First-principles data

## polar orthorhombic HfO2 (Pca2_1), defect pair of interstitial O and interstitial H (O_i–H_i), charge 0, spin 1/2, about C1 symmetry, nucleus: O with 1 H at 0.99 Å and 3 Hf at 2.14 to 2.40 Å, part of the defect, 2.29 Å from the atom with the most spin
HSE06 results
remark: this charge is never the stable one; the electron may be partly the host's own
p-projected spin magnetization within the atom's PAW sphere: 0.013 electrons

## α-quartz SiO2, defect pair of interstitial H and a substitutional Al impurity at the Si site (H_i–Al_Si), charge +1, spin 1/2, about C1 symmetry, nucleus: O with 2 Si at 1.60 to 1.63 Å, 2.54 Å from the atom with the most spin
HSE06 results
remark: HSE06, which gave the structure, may spread the hole too far
p-projected spin magnetization within the atom's PAW sphere: 0.079 electrons

## InGaZnO4 (P2/m), defect pair of interstitial F and a substitutional Al impurity at the Ga site (F_i–Al_Ga), Ga and Zn ordered in rows, charge +2, spin 3/2, about C1 symmetry, nucleus: O with 1 Ga at 1.84 Å and 1 Al at 1.96 Å, 3.74 Å from the atom with the most spin
HSE06 results
p-projected spin magnetization within the atom's PAW sphere: 0.551 electrons

## HfZrO4 (Pc), Al on Zr's site, polar orthorhombic phase, Hf and Zr in alternate (001) planes, charge +1, spin 1, about C1 symmetry, nucleus: O with 2 Zr at 2.00 to 2.25 Å and 1 Hf at 2.13 Å, 2.69 Å from the atom with the most spin
HSE06 results
remark: a lower, rearranged state exists
p-projected spin magnetization within the atom's PAW sphere: 0.041 electrons

## β-Si3N4 (P63/m), interstitial Si, charge -3, spin 1/2, about C3h symmetry, nucleus: N with 3 Si at 1.70 to 1.81 Å, 3.01 Å from the atom with the most spin, mean of 6 alike
HSE06 results
p-projected spin magnetization within the atom's PAW sphere: 0.018 electrons

## θ-Al2O3 (C2/m), vacancy of Al next to a vacancy of O, charge -2, spin 1/2, on the Al site with 4 O at a mean 1.77 Å and the O site with 3 Al at a mean 1.83 Å, about Cs symmetry, nucleus: O with 4 Al at 1.81 to 2.02 Å, 1.99 Å from the atom with the most spin
HSE06 results
p-projected spin magnetization within the atom's PAW sphere: 0.036 electrons

## wurtzite AlN (P6_3mc), N-on-Al antisite (NAl), charge -2, spin 1, about Cs symmetry, nucleus: N with 1 N at 1.33 Å, part of the defect and with the most spin
HSE06 results
p-projected spin magnetization within the atom's PAW sphere: 0.945 electrons